First-principles data

Within r2SCAN meta-GGA, Sc2ZrIr in Pnma is found to have a reflectance at a wavelength of 450 nm of 43 %, a reflectance at a wavelength of 550 nm of 50 %, a reflectance at a wavelength of 633 nm of 54 % and a reflectance at a wavelength of 650 nm of 54 %.